DFT results

r2SCAN predicts that CuPbBi (space group F-43m) has a C$_{44}$ of 6.32 GPa, an isotropic Poisson ratio (VRH) of 0.389, a longitudinal wave speed c$_{L}$ in a polycrystal of 2.766 km s⁻¹, a v$_{t}$ (polycrystal) of 1.179 km s⁻¹ and a Θ$_{D}$ (elastic) of 134.4 K.
HSE06 predicts that Mg3HgSe2Te2 (space group P3m1) (on the lattice of Cd3HgSe2Te2) has a theoretical direct band gap of 1.281 eV.
r²SCAN+D3(BJ) predicts that In$_{2}$Bi$_{2}$Se$_{5}$ (space group P-3m1) ((0001) biaxial strain, ε = -3%) has a perpendicular strain ε$_{⊥}$ along the (0001) normal of 3.797 %.
HSE06 gives CdAlSbTe (space group R3m) (on the lattice of CdAlBiTe) a theoretical E$_{gap}$ of 1.40 eV.
WC predicts that LaScGa2 (space group Cmmm) has a theoretical E$_{gap}$ of 0.00 eV.
PBEsol predicts that MgCdGe2As4 (space group I-4) (at 1 GPa) (remark: without LO-TO splitting) has an ω$_{max}$(Γ) of 298 cm^-1.
r²SCAN+rVV10 predicts that TiMoSTe$_{3}$ (space group Cm) has a V/N of 24.7 Å³ per atom.
DD-RSH-CAM gives PoGa2Te4 (space group I4/m) a theoretical E$_{gap}$ of 1.76 eV.